Simulation summary

[GLLB-SC] C₁₂O₁₂Ru₄S₄ (I4̄3m, #217), at 4.5 GPa: electron effective mass = 3.24 m_e
[r²SCAN+D3(BJ)] C₁₈H₁₆N₄O₂ (P1̄, #2), at 4 GPa (remark: doubtful): electron effective mass = 4.16 m_e